Within DFT-PBE, OSeTh (P213) is found to have a net magnetization of 0.0 Bohr magnetons per atom.
Within DFT-PBE, potassium copper aluminum phosphide (K2CuAlP2) (Ibam) is found to have an enthalpy of formation of -0.5 eV/atom.
Within DFT-HSE06, As2Li9Sb (R-3m) is found to have a volume per atom of 16 Å³ per atom.
Within DFT-r2SCAN, the K-Hg compound KHg2 (I41/amd) is found to have a net magnetization of 0.0 Bohr magnetons per atom.
gadolinium chromium boride (GdCr2B6) (Immm) was studied in DFT-r2SCAN, where its max. atomic moment equals 6.97 μ_B, its saturation magnetisation μ_0M_s equals 0.84 T and its unsigned degree of spin polarisation at EF equals 19 %.
Within DFT-r2SCAN, cesium thallium tin telluride (CsTlSn2Te6) (P1) (temperature: 200) is found to have a lattice contribution to the thermal conductivity at 200 K, maximized over direction (Boltzmann equation, r2SCAN functional) of 0.24 W/m-K, a directionally averaged lattice thermal conductivity κl at 200 K for a monoisotopic composition (Peierls–Boltzmann equation, r2SCAN) of 0.21 W/m-K, a proportion of heat-carrying phonon scattering due to four-phonon interactions in an r2SCAN BTE calculation at 200 K of 19 %, a Λ at κ_cum/κL = 0.5 (r2SCAN phonon BTE, 200 K) of 8.1 nm, a κph,a (200 K, r2SCAN BTE) of 0.17 W/m-K and a lattice thermal cond. κ_latt ∥ b (T = 200 K, r2SCAN, Boltzmann eq.) of 0.20 W/m-K.
lutetium silver sulfide (LuAgS2) (I41md) was studied in DFT-r2SCAN, where its bulk modulus B equals 73 GPa.
Within DFT-r2SCAN, ScMo2B4 (Immm) is found to have a bulk modulus B of 273 GPa.
vanadium cobalt boride (VCoB3) (Cmcm) was studied in DFT-r2SCAN, where its mass per unit volume equals 6.14 g/cm^3, its energy relative to competing phases equals -19 meV/atom, its cohesion energy equals 6.19 eV/atom and its D(EF) equals 0.34 per eV per atom.
Within r²SCAN+rVV10, magnesium platinum telluride (MgPtTe) (F-43m) is found to have a mass per unit volume of 9.08 g/cm^3, an energy relative to competing phases of 77 meV/atom, a cohesion energy of 4.19 eV/atom and a D(EF) of 0.13 per eV per atom.
Within r²SCANh, AlMgPSe (Pmn21) is found to have a computed smallest valence-to-conduction band separation at the same k-point of 3.12 eV.
BF5Mn (C2/c) was studied in r²SCAN+U, where its max. atomic moment equals 4.12 μ_B, its saturation magnetisation μ_0M_s equals 0.00 T and its energy advantage of parallel spin alignment over the best alternative arrangement equals -11 meV per magnetic atom.
Within DFT-HSE06, BrCa2Cl5Cs2 (I422) is found to have a computed electronic band gap of 6.5 eV.
Within r²SCAN+rVV10, the Na-Ba-Rh compound NaBaRh (Cmcm) (remark: the magnetic order is undecided) is found to have a net magnetization of 0.0 Bohr magnetons per atom.
hollandite-type KO8Ru4 was studied in DFT-r2SCAN, where its mass per unit volume equals 6.17 g/cm^3, its energy relative to competing phases equals -36 meV/atom, its cohesion energy equals 5.00 eV/atom and its D(EF) equals 0.30 per eV per atom.
Within r²SCAN+U, La4Co3O10 (Fmm2) is found to have an unsigned degree of spin polarisation at EF of 100 %.